Crystal & Space group & System & Method & Remark & Total spin moment per cell [Bohr magnetons] & max. atomic spin moment m$_s$ [Bohr magnetons] \\
\hline
scandium(III) sulfide & No. 15 & neutral Sc monovacancy (V$_{\mathrm{Sc}}$) (site 1 of 2), 30-atom cell & WC & doubtful: the moment doesn't fit the electron count, so bands are partly filled on this k-mesh & 1.74 & 0.280 \\